Sr2Ca2Sb2S [I4/mmm] by r2SCAN-L -> directionally averaged hole effective mass (harmonic mean) 0.428 mₑ
Ti4Pt4SnSi3 [P-43m] by r²SCAN -> directionally averaged hole effective mass (harmonic mean) 0.685 mₑ, G_H 73.71 GPa, VRH-averaged elastic modulus E 193.5 GPa, maximum zone-centre vibrational frequency of the computational cell 357.1 cm-1, E_mix (ref. TiPtSn and TiPtSi, both F-43m) 22.13 meV/atom, isotropic Poisson ratio (VRH) 0.312